Calculations on Ca2FeWO6 (P1) with r2SCAN+U shifted to the HSE06 gap yield a long-wavelength refractive index of 2.20, an ε_inf of 4.85, a refractive index at 589 nm of 2.39, a long-wavelength birefringence of 0.073, a birefringence value (Δn) at λ = 589 nm of 0.199 and a direct absorption onset at α = 1 μm⁻¹ of 2.32 eV. Calculations on RbGeF5 (P4/mmm, tetragonal) with DFT-r2SCAN yield a mean net atomic charge of Rb from Bader analysis of 0.94 e, a mean net atomic charge of Ge from Bader analysis of 2.81 e and a mean net atomic charge of F from Bader analysis of -0.75 e. Calculations on SrMoON2 (Pmc21) with DFT-r2SCAN yield a r2SCAN band gap without spin-orbit coupling of 0.83 eV. Calculations on Sr5(O2)(PO4)3 (P63/m, hexagonal) with DFT-r2SCAN yield a V_zz(P) of 0.33 ×10²¹ V/m² and an EFG asymmetry parameter η at the P site of 0.31.